Simulation summary

Task: estimate the SCAN+rVV10 result for BaGe7As3P9 [P1] (remark: doubtful: it includes the strain energy of another functional's geometry).
Answer: enthalpy of mixing ΔH_mix from the R3̄ end members BaGe₇P₁₂ and BaGe₇As₁₂ 7.890 meV atom⁻¹